Calculated properties

Q: What does r2SCAN meta-GGA give for boron-doped CoSi2/Si(111) interface of type B, with the dopant on Si sites (1.95×10¹⁴ cm⁻²) (remark: another sort of site lies lower; the contact is strongly strained; a lone dopant may differ; an idealized interface; this method failed its lab check)?
A: The segregation energy (from the interior of Si) is -0.18 eV, the segregation energy (from the interior of CoSi2) is -0.64 eV and the partition energy (inside CoSi2 less inside Si) is 0.46 eV.